Calculated properties

According to r²SCAN, ZrPtAu (I4mm) has a reflectance (λ = 450 nm) of 44 %, a reflectance (λ = 550 nm) of 45 %, a reflectance (λ = 633 nm) of 41 % and a reflectance (λ = 650 nm) of 40 %.
At the r²SCAN level, Ag1 Au15 Mg4 (P4/mmm) shows a reflectance (λ = 450 nm) of 52 %, a reflectance (λ = 550 nm) of 64 %, a reflectance (λ = 633 nm) of 79 % and a reflectance (λ = 650 nm) of 82 %.
According to r²SCAN, Al4 Ga5 Zn1 (C2/m) has a reflectance (λ = 450 nm) of 86 %, a reflectance (λ = 550 nm) of 83 %, a reflectance (λ = 633 nm) of 81 % and a reflectance (λ = 650 nm) of 81 %.
At the r²SCAN level, As1 C1 V3 (Cmcm) shows a reflectance (λ = 450 nm) of 49 %, a reflectance (λ = 550 nm) of 57 %, a reflectance (λ = 633 nm) of 59 % and a reflectance (λ = 650 nm) of 60 %.
According to r²SCAN, Pd1 Rh1 Zn2 (P4/mmm) has a reflectance (λ = 450 nm) of 48 %, a reflectance (λ = 550 nm) of 56 %, a reflectance (λ = 633 nm) of 57 % and a reflectance (λ = 650 nm) of 58 %.
At the r²SCAN level, Sc2V2C3 (C2/m) shows a reflectance (λ = 450 nm) of 36 %, a reflectance (λ = 550 nm) of 44 %, a reflectance (λ = 633 nm) of 48 % and a reflectance (λ = 650 nm) of 48 %.
According to r²SCAN, B18 Ba2 Ca1 (P4/mmm) has a reflectance (λ = 450 nm) of 32 %, a reflectance (λ = 550 nm) of 32 %, a reflectance (λ = 633 nm) of 31 % and a reflectance (λ = 650 nm) of 30 %.
According to r²SCAN, Co2 Fe1 Ge1 (P4/mmm) has a reflectance (λ = 450 nm) of 55 %, a reflectance (λ = 550 nm) of 61 %, a reflectance (λ = 633 nm) of 56 % and a reflectance (λ = 650 nm) of 55 %.
At the r²SCAN level, Ba1 In1 Sn1 (Imm2) shows a reflectance (λ = 450 nm) of 51 %, a reflectance (λ = 550 nm) of 50 %, a reflectance (λ = 633 nm) of 50 % and a reflectance (λ = 650 nm) of 50 %.
At the r²SCAN level, Ba2 Ni5 Zn12 (R-3m) shows a reflectance (λ = 450 nm) of 53 %, a reflectance (λ = 550 nm) of 54 %, a reflectance (λ = 633 nm) of 55 % and a reflectance (λ = 650 nm) of 55 %.
According to r²SCAN, Mg4Ag2In3 (P-1) has a reflectance (λ = 450 nm) of 82 %, a reflectance (λ = 550 nm) of 81 %, a reflectance (λ = 633 nm) of 78 % and a reflectance (λ = 650 nm) of 78 %.
At the r²SCAN level, Ge2 K1 Pt5 (Immm) shows a reflectance (λ = 450 nm) of 58 %, a reflectance (λ = 550 nm) of 55 %, a reflectance (λ = 633 nm) of 57 % and a reflectance (λ = 650 nm) of 57 %.
At the r²SCAN level, Ag1 Pt1 Ru1 (P4/nmm) shows a reflectance (λ = 450 nm) of 68 %, a reflectance (λ = 550 nm) of 77 %, a reflectance (λ = 633 nm) of 75 % and a reflectance (λ = 650 nm) of 75 %.
According to r²SCAN, Au1 Ba2 Ga5 (Cmcm) has a reflectance (λ = 450 nm) of 53 %, a reflectance (λ = 550 nm) of 53 %, a reflectance (λ = 633 nm) of 53 % and a reflectance (λ = 650 nm) of 53 %.
At the r²SCAN level, As2 Co1 Nb6 (P-62m) shows a reflectance (λ = 450 nm) of 52 %, a reflectance (λ = 550 nm) of 55 %, a reflectance (λ = 633 nm) of 57 % and a reflectance (λ = 650 nm) of 57 %.
At the r2SCAN+rVV10 level, Zr3TaSe8 (R-3m) shows a reflectance (λ = 450 nm) of 28 %, a reflectance (λ = 550 nm) of 44 %, a reflectance (λ = 633 nm) of 45 % and a reflectance (λ = 650 nm) of 45 %.
At the r²SCAN level, Al1 Ce1 Ni4 (Cmmm) shows a reflectance (λ = 450 nm) of 57 %, a reflectance (λ = 550 nm) of 60 %, a reflectance (λ = 633 nm) of 63 % and a reflectance (λ = 650 nm) of 64 %.
At the r²SCAN level, Co4 Mn1 Mo1 (F-43m) shows a reflectance (λ = 450 nm) of 60 %, a reflectance (λ = 550 nm) of 60 %, a reflectance (λ = 633 nm) of 57 % and a reflectance (λ = 650 nm) of 57 %.
At the r²SCAN level, Pd8Bi (I4/mmm) shows a reflectance (λ = 450 nm) of 60 %, a reflectance (λ = 550 nm) of 65 %, a reflectance (λ = 633 nm) of 68 % and a reflectance (λ = 650 nm) of 69 %.
At the r²SCAN level, Al2 Au4 Cu1 Zn1 (R-3m) shows a reflectance (λ = 450 nm) of 67 %, a reflectance (λ = 550 nm) of 67 %, a reflectance (λ = 633 nm) of 66 % and a reflectance (λ = 650 nm) of 66 %.
At the r²SCAN level, Ga2 Mn5 Si1 (I4/mmm) shows a reflectance (λ = 450 nm) of 52 %, a reflectance (λ = 550 nm) of 52 %, a reflectance (λ = 633 nm) of 52 % and a reflectance (λ = 650 nm) of 52 %.
At the r²SCAN level, Ca2 Ir1 Ni1 Sn4 (Amm2) shows a reflectance (λ = 450 nm) of 48 %, a reflectance (λ = 550 nm) of 46 %, a reflectance (λ = 633 nm) of 49 % and a reflectance (λ = 650 nm) of 50 %.
At the r2SCAN+rVV10 level, La6 N1 S2 Se3 (C2/m) shows a reflectance (λ = 450 nm) of 15 %, a reflectance (λ = 550 nm) of 10 %, a reflectance (λ = 633 nm) of 37 % and a reflectance (λ = 650 nm) of 44 %.
At the r2SCAN+rVV10 level, As1 Bi1 Ca2 Ga1 (P2_1/m) shows a reflectance (λ = 450 nm) of 38 %, a reflectance (λ = 550 nm) of 35 %, a reflectance (λ = 633 nm) of 38 % and a reflectance (λ = 650 nm) of 39 %.